Simulation summary

With r2SCAN + T-matrix, we obtain for Au on Si's site in diamond cubic Si (space group Fd-3m) (charge +1) (remark: not checked against measurements; rough, as its electronic state depends on the k-points; rough, as an atom is too loosely held to be harmonic; sensitive to a small gap between the defect's levels) a lowest resonant phonon-scattering frequency, sharp or broad, from the scattering phase shifts of 1.0 THz. With HSE06 (partly with r2SCAN force constants) + T-matrix, we obtain for a substitutional P impurity at the Ga site in gallium(III) arsenide (GaAs) (charge +2) (remark: not checked against measurements; the defect's scattering is probably a little low; a charged defect's resonance can depend on the cell's size) a lowest resonant phonon-scattering frequency, sharp or broad, from the scattering phase shifts of 3.6 THz. Calculations on a substitutional O impurity at the As site in aluminum arsenide (AlAs) (charge -1, O relaxed off the site) with PBEsol (partly with r2SCAN force constants) + T-matrix (remark: not checked against measurements; the defect's scattering is probably a little low; a charged defect's resonance can depend on the cell's size) yield a lowest resonant phonon-scattering frequency, sharp or broad, from the scattering phase shifts of 4.1 THz. With PBEsol (partly with r2SCAN force constants) + T-matrix, we obtain for a substitutional Er impurity at the C site in 4H-silicon carbide (4H polytype, quasi-cubic (k) C site, charge +2, 1 unpaired electron, Er relaxed off the site) (remark: not checked against measurements; the defect's scattering is probably a little low; a charged defect's resonance can depend on the cell's size; leaves out scattering by the defect's spin or reorientation; from a small supercell, whose images affect the defect strongly) a lowest resonant phonon-scattering frequency, sharp or broad, from the scattering phase shifts of 1.9 THz. Calculations on Pt on Al's site in α-Al2O3 (space group R-3c) (charge -3, Pt relaxed off the site) with r2SCAN + T-matrix (remark: not checked against measurements; the defect's scattering is probably a little low; a charged defect's resonance can depend on the cell's size) yield a lowest resonant phonon-scattering frequency, sharp or broad, from the scattering phase shifts of 2.6 THz. Calculations on a substitutional Ca impurity at the Si site in beta-silicon nitride (space group P6<sub>3</sub>/m) (charge -2) with PBEsol (partly with r2SCAN force constants) + T-matrix (remark: not checked against measurements; the defect's scattering is probably a little low; a charged defect's resonance can depend on the cell's size; this method makes the pure crystal's conductivity far too high) yield a lowest resonant phonon-scattering frequency, sharp or broad, from the scattering phase shifts of 3.1 THz. With r2SCAN + T-matrix, we obtain for Zr on Al's site in AlSb (space group F-43m) (charge +1) (remark: not checked against measurements; the defect's scattering is probably a little low; a charged defect's resonance can depend on the cell's size) a lowest resonant phonon-scattering frequency, sharp or broad, from the scattering phase shifts of 1.5 THz. With PBEsol (partly with r2SCAN force constants) + T-matrix, we obtain for a substitutional Li dopant in carbon (C) (space group Fd-3m) (charge +1, 2 unpaired electrons, Li relaxed off the site) (remark: not checked against measurements; leaves out scattering by the defect's spin or reorientation; from a small supercell, whose images affect the defect strongly; rough, as a distortion around the defect is nearly unstable) a lowest resonant phonon-scattering frequency, sharp or broad, from the scattering phase shifts of 7.1 THz. With HSE06 (partly with r2SCAN force constants) + T-matrix, we obtain for a substitutional Sb impurity at the Al site in aluminum nitride (AlN) (neutral) (remark: not checked against measurements) a lowest resonant phonon-scattering frequency, sharp or broad, from the scattering phase shifts of 2.7 THz. Calculations on a vacancy on O's site in wurtzite BeO (space group P63mc) (charge +2) with PBEsol (partly with r2SCAN force constants) + T-matrix (remark: not checked against measurements; the defect's scattering is probably a little low; a charged defect's resonance can depend on the cell's size; a lower structure may have been missed; this charge state may not be the stable one) yield a lowest resonant phonon-scattering frequency, sharp or broad, from the scattering phase shifts of 6.8 THz. Calculations on B on Si's site in zinc-blende GeSi (space group F-43m) (ordered model, charge -1) with HSE06 (partly with r2SCAN force constants) + T-matrix (remark: not checked against measurements; the real, disordered material conducts heat much less well) yield a lowest resonant phonon-scattering frequency, sharp or broad, from the scattering phase shifts of 4.8 THz. Calculations on As on O's site in MgO (space group Fm-3m) (charge -1) with r2SCAN + T-matrix (remark: not checked against measurements; the defect's scattering is probably a little low; a charged defect's resonance can depend on the cell's size) yield a lowest resonant phonon-scattering frequency, sharp or broad, from the scattering phase shifts of 4.8 THz. Calculations on a substitutional Ga impurity at the In site in bixbyite indium(III) oxide (S6-symmetric In site, charge +2) with HSE06 (partly with r2SCAN force constants) + T-matrix (remark: not checked against measurements; the defect's scattering is probably a little low; a charged defect's resonance can depend on the cell's size; rough, as an atom is too loosely held to be harmonic) yield a lowest resonant phonon-scattering frequency, sharp or broad, from the scattering phase shifts of 2.4 THz. With PBEsol (partly with r2SCAN force constants) + T-matrix, we obtain for Zn in an interstitial position in beta-gallium(III) oxide (space group C2/m) (charge +2) (remark: not checked against measurements; the defect's scattering is probably a little low; a charged defect's resonance can depend on the cell's size) a lowest resonant phonon-scattering frequency, sharp or broad, from the scattering phase shifts of 2.4 THz. Calculations on a substitutional Ti impurity at the B site in c-boron phosphide (charge +1, Ti relaxed off the site) with HSE06 (partly with r2SCAN force constants) + T-matrix (remark: not checked against measurements; from a small supercell, whose images affect the defect strongly) yield a lowest resonant phonon-scattering frequency, sharp or broad, from the scattering phase shifts of 4.7 THz. Calculations on a substitutional Al impurity at the In site in indium(III) nitride (InN) (neutral) with r2SCAN + T-matrix (remark: not checked against measurements) yield a lowest resonant phonon-scattering frequency, sharp or broad, from the scattering phase shifts of 5.0 THz. With HSE06 (partly with r2SCAN force constants) + T-matrix, we obtain for K on Zn's site in wurtzite ZnO (space group P63mc) (charge -1) (remark: not checked against measurements; the defect's scattering is probably a little low; a charged defect's resonance can depend on the cell's size) a lowest resonant phonon-scattering frequency, sharp or broad, from the scattering phase shifts of 2.0 THz. With r2SCAN + T-matrix, we obtain for a substitutional Si impurity at the Sn site in rutile stannic oxide (space group P4<sub>2</sub>/mnm) (neutral) (remark: not checked against measurements) a lowest resonant phonon-scattering frequency, sharp or broad, from the scattering phase shifts of 4.5 THz. With PBEsol (partly with r2SCAN force constants) + T-matrix, we obtain for a substitutional Ce impurity at the Ga site in gallium(III) nitride (GaN) (charge +1) (remark: not checked against measurements; the defect's scattering is probably a little low; a charged defect's resonance can depend on the cell's size) a lowest resonant phonon-scattering frequency, sharp or broad, from the scattering phase shifts of 2.1 THz. Calculations on a substitutional F impurity at the As site in cubic boron arsenide (charge -1, 1 unpaired electron, F relaxed off the site) with PBEsol (partly with r2SCAN force constants) + T-matrix (remark: not checked against measurements; leaves out scattering by the defect's spin or reorientation) yield a lowest resonant phonon-scattering frequency, sharp or broad, from the scattering phase shifts of 3.1 THz. Calculations on a substitutional P impurity at the Te site in zinc telluride (ZnTe) (charge -1) with r2SCAN + T-matrix (remark: not checked against measurements; the defect's scattering is probably a little low; a charged defect's resonance can depend on the cell's size) yield a lowest resonant phonon-scattering frequency, sharp or broad, from the scattering phase shifts of 2.5 THz. With HSE06 (partly with r2SCAN force constants) + T-matrix, we obtain for Be on In's site in zinc-blende InP (space group F-43m) (charge -1) (remark: not checked against measurements; the defect's scattering is probably a little low; a charged defect's resonance can depend on the cell's size) a lowest resonant phonon-scattering frequency, sharp or broad, from the scattering phase shifts of 3.3 THz. With PBEsol (partly with r2SCAN force constants) + T-matrix, we obtain for a substitutional Nb impurity at the Zn site in indium gallium zinc oxide (ZnInGaO<sub>4</sub>) (space group R3m) (ordered model, charge +3) (remark: not checked against measurements; the defect's scattering is probably a little low; a charged defect's resonance can depend on the cell's size; the real, disordered material conducts heat much less well) a lowest resonant phonon-scattering frequency, sharp or broad, from the scattering phase shifts of 1.9 THz. Calculations on a substitutional P impurity at the In site in indium(III) arsenide (InAs) (charge +2) with PBEsol (partly with r2SCAN force constants) + T-matrix (remark: not checked against measurements; the defect's scattering is probably a little low; a charged defect's resonance can depend on the cell's size; the host's gap nearly or wholly closes in this functional) yield a lowest resonant phonon-scattering frequency, sharp or broad, from the scattering phase shifts of 1.4 THz. Calculations on a substitutional Ti impurity at the Hf site in m-hafnia (neutral) with PBEsol (partly with r2SCAN force constants) + T-matrix (remark: not checked against measurements; the host's anharmonic force constants fit less well than usual) yield a lowest resonant phonon-scattering frequency, sharp or broad, from the scattering phase shifts of 6.0 THz. With PBEsol (partly with r2SCAN force constants) + T-matrix, we obtain for N on P's site in zinc-blende AlP (space group F-43m) (neutral) (remark: not checked against measurements) a lowest resonant phonon-scattering frequency, sharp or broad, from the scattering phase shifts of 5.8 THz.